{"compound": "BaSrNi4V4O16", "space_group": "I-4c2, No. 120", "method": "r2SCAN+U", "in-plane (ab) hole effective mass [m0]": 15, "c-axis hole mass mh,c [m0]": 16}
{"compound": "dimolybdenum nitride", "space_group": "Pmmn, No. 59", "method": "r2SCAN meta-GGA", "4d orbital population per Mo atom (occupied states)": 4.8, "barycentre of the filled part of the Mo 4d band referenced to the Fermi energy [eV]": -3.23, "2p orbital population per N atom (occupied states)": 4.0, "barycentre of the filled part of the N 2p band referenced to the Fermi energy [eV]": -6.34}
{"compound": "CaAu6Zn3", "space_group": "P1, No. 1", "method": "r2SCAN meta-GGA", "ε2^inter(0.5 eV)": 188, "ε2^inter(0.75 eV)": 82, "ε2^inter(1 eV)": 46, "ε2^inter(1.25 eV)": 27, "ε2^inter(1.5 eV)": 18, "ε2^inter(2 eV)": 9.5}
{"compound": "zinc orthosilicate-V", "experimental value": "refractive index 1.77 (beta (modified spinel), at 589 nm, greatest principal value); Zn2SiO4 (willemite, R-3): size of the birefringence 0.03 (at 589 nm)", "method": "r2SCAN shifted to the HSE06 gap", "n∞": 1.83, "electronic dielectric constant": 3.33, "refractive index n (λ = 589 nm)": 1.85, "optical anisotropy Δn in the long-wavelength limit": 0.017, "refractive-index anisotropy at 589 nm": 0.019, "νd": 56}
{"compound": "La2Ir3AuSb4", "space_group": "P-4m2, No. 115", "method": "r2SCAN meta-GGA", "nearest-neighbour Ir–Sb distance [angstrom]": 2.59, "nearest-neighbour Au–Sb distance [angstrom]": 2.72, "nearest-neighbour La–Ir distance [angstrom]": 3.47}
{"compound": "Ni2In3", "space_group": "P-3m1", "method": "r2SCAN meta-GGA", "partial DOS of Ni 3d states at EF per eV and Ni atom": 0.39, "partial DOS of In 5s states at EF per eV and In atom": 0.034, "partial DOS of In 5p states at EF per eV and In atom": 0.20}
{"compound": "Ti4CoCu", "space_group": "P4/mmm, No. 123", "method": "r2SCAN meta-GGA", "principal EFG component Vzz at the Co site [×10²¹ V/m²]": -0.58, "quadrupole asymmetry parameter for cobalt": 0.00, "absolute value of the nuclear quadrupole coupling constant of cobalt [MHz]": 5.91, "maximum cobalt nuclear quadrupole resonance (NQR) frequency [MHz]": 1.27, "principal EFG component Vzz at the Cu site [×10²¹ V/m²]": -3.92, "quadrupole asymmetry parameter for copper": 0.00}
{"compound": "PdBi2", "space_group": "I4/mmm", "method": "r2SCAN+rVV10", "volume-normalized absorption cross section of a small nanosphere in water (400–700 nm) [μm²/μm³]": 12, "volume-normalized absorption cross section of a small nanosphere in water (700–1350 nm) [μm²/μm³]": 5.2}
{"compound": "C18H6Ca3O12", "space_group": "R-3", "method": "r2SCAN+rVV10 shifted to the HSE06 gap", "photon energy hν at the 1 per micron onset of direct absorption [eV]": 4.55, "calculated blueshift of the absorption onset from the bandgap [eV]": 0.04, "photon energy hν at the 10 per micron onset of direct absorption [eV]": 4.99, "direct optical absorption coefficient α at λ = 589 nm [per μm]": 0.00, "ideal solar conversion efficiency of a 0.5 micron thick PV cell without phonon-assisted absorption [%]": 0.0}
{"compound": "K8O3I2", "space_group": "C2/m", "method": "r2SCAN+rVV10", "E above hull [meV atom⁻¹]": 68, "cohesion energy [eV per atom]": 2.77, "mass density [g/cm³]": 2.33, "formation energy E_f calculated with spin–orbit coupling (SOC) [eV per atom]": -1.316}
{"compound": "Sr2ScAg3Sb4", "space_group": "P-4m2, No. 115", "method": "r2SCAN+rVV10", "volume-normalized absorption cross section of a small nanosphere in water (400–700 nm) [μm²/μm³]": 14, "volume-normalized absorption cross section of a small nanosphere in water (700–1350 nm) [μm²/μm³]": 11}
{"compound": "Ca2MnN3", "space_group": "Cmce, No. 64", "method": "r2SCAN shifted to the HSE06 gap", "n∞": 2.77, "electronic dielectric constant": 7.67, "refractive index n (λ = 589 nm)": 3.50, "optical anisotropy Δn in the long-wavelength limit": 0.056, "refractive-index anisotropy at 589 nm": 0.732, "photon energy hν at the 1 per micron onset of direct absorption [eV]": 1.80}
{"compound": "La2CoAgGa", "space_group": "P2_1/m, No. 11", "method": "r2SCAN meta-GGA", "logarithmic volume derivative of the magnetic moment": 1.03, "bulk modulus B [GPa]": 34.1}
{"compound": "Co2Fe3V(PO4)6", "space_group": "P1, No. 1", "method": "r2SCAN+U", "average Bader charge of Co [e]": 1.52, "average Bader charge of Fe [e]": 2.07, "average Bader charge of V [e]": 2.46, "average Bader charge of P [e]": 3.90, "average Bader charge of O [e]": -1.46}
{"compound": "Hf2Zn3Ga", "space_group": "Fmmm, No. 69", "method": "r2SCAN meta-GGA", "L* (CIELAB colour)": 74, "colour parameter a*": -1, "colour coordinate b*": 6, "CIELAB chroma C*": 6}
{"compound": "SrCo3(P2O7)2", "space_group": "P2_1/c, No. 14", "method": "r2SCAN+U", "critical temperature for antiferromagnetic order [K]": 11, "T_ord (mean field) [K]": 15, "Curie–Weiss θ [K]": -2.7, "energy width of the spin-wave spectrum [meV]": 3.9, "maximum magnon propagation speed [km/s]": 0.98, "smallest spin wave velocity [km/s]": 0.57}
{"compound": "YbMg2Bi2", "space_group": "P-3m1, No. 164", "method": "r2SCAN+rVV10", "nearest-neighbour Mg–Bi distance [angstrom]": 2.90, "nearest-neighbour Yb–Bi distance [angstrom]": 3.27}
{"compound": "LiMg2AlS4", "space_group": "Pmn2_1, No. 31", "method": "r2SCAN meta-GGA", "me* (DOS) [m0]": 0.31, "conduction-band effective DOS at 300 K [cm⁻³]": 4.3e+18, "spacing of the two lowest CBs [eV]": 0.61, "effective mass (holes) [m0]": 2.1, "hole DOS effective mass [m0]": 2.9, "effective density of states for holes at T = 300 K [cm⁻³]": 1.2e+20}
{"compound": "Sr2MgZn3Si4", "space_group": "P-4m2, No. 115", "method": "r2SCAN meta-GGA", "principal EFG component Vzz at the Sr site [×10²¹ V/m²]": 2.63, "quadrupole asymmetry parameter for strontium": 0.37, "absolute value of the nuclear quadrupole coupling constant of strontium [MHz]": 19.4, "maximum strontium nuclear quadrupole resonance (NQR) frequency [MHz]": 3.20, "principal EFG component Vzz at the Mg site [×10²¹ V/m²]": -0.89, "quadrupole asymmetry parameter for magnesium": 0.00}
{"compound": "C8H12O3", "space_group": "P-1", "method": "r2SCAN+rVV10", "formation energy [eV per atom]": -0.3}
{"compound": "Sr7W4O19", "space_group": "C2/m, No. 12", "method": "r2SCAN meta-GGA", "hole effective mass at 8° from the a axis [m0]": 8.4, "effective mass of holes at 8° to the ab-plane normal [m0]": 13, "hole effective mass along the b axis [m0]": 17}
{"compound": "Sc2CrAlC", "space_group": "P4/mmm, No. 123", "method": "r2SCAN meta-GGA", "volume-normalized absorption cross section of a small nanosphere in water (400–700 nm) [μm²/μm³]": 16, "volume-normalized absorption cross section of a small nanosphere in water (700–1350 nm) [μm²/μm³]": 5.1}
{"compound": "AgScSbS4", "space_group": "Imma", "method": "r2SCAN meta-GGA", "real part ε1 of the complex permittivity for 633 nm light": 8.8, "imaginary part of the dielectric function at 633 nm": 1.6}
{"compound": "La3CoSn7", "space_group": "Amm2", "method": "r2SCAN meta-GGA", "ε2^inter(3 eV)": 15, "ε2^inter(5 eV)": 7.9}